First-principles data

r²SCAN+rVV10 run on Na₃NpSb₂Te₆ [#12] finished: 5s orbital population per Te atom (occupied states) = 1.8, Te 5s-band center vs. VBM (occupied states) = -10.66 eV, 5p orbital population per Te atom (occupied states) = 4.6, Te 5p-band center vs. VBM (occupied states) = -2.09 eV
r²SCAN + SOC run on α-MoGe₂, conduction electrons (remark: The undoped crystal's own electrons and holes change the coefficient by 10 μV/K or more up to 10²⁰ per cm³ at 300 K, up to 10²⁰ at 600 K and up to 10²¹ at 900 K, and the second set's often at heavier doping and lower temperature too. Those values, of which some even have their sign reversed, hang on the overlap, and on giving electrons and holes the same relaxation time) finished: Seebeck coefficient at room temperature and a carrier concentration of 1e+19 cm⁻³ = 3 μV/K
r2SCAN run on AgSn4(PO4)6 [P-1], at 300 K finished: median MFP of heat-carrying phonons = 16 nm, median heat-carrier lifetime = 5.4 ps
r2SCAN run on SrCaAl [#12] finished: (ρλ)_max (worst transport axis) = 72.3 ×10⁻¹⁶ Ω m²